Computed values

When the initial uptake of MoCl5 after the inhibitor aniline (100 Pa; a layer with a one-molecule gap in each cell wherever it stays) on bare Mo(110) versus α-cristobalite SiO2(101) with 4.9 Si-H per nm² (precursor gas at 10 Pa) is calculated with transition-state theory on r2SCAN+rVV10 (no better than guessing on published processes) (remark: this method missed its lab check on sticking probabilities; first steps on ideal surfaces, not a film's selectivity; the limits are for a further step that takes 1 s or no time; this approach missed its lab check on selectivity; uptake on Mo(110) may be too high), the lower limit of log10 of the uptake rate on Mo(110) over that on H-terminated cristobalite (250 °C) is 9, the lower limit of log10 of the uptake rate on Mo(110) over that on H-terminated cristobalite (400 °C) is 8, the lower limit of log10 of the uptake rate on Mo(110) over that on H-terminated cristobalite (550 °C) is 7.4, the upper limit of log10 of the uptake rate on Mo(110) over that on H-terminated cristobalite (250 °C) is 13.2, the upper limit of log10 of the uptake rate on Mo(110) over that on H-terminated cristobalite (400 °C) is 11.3 and the upper limit of log10 of the uptake rate on Mo(110) over that on H-terminated cristobalite (550 °C) is 10.1.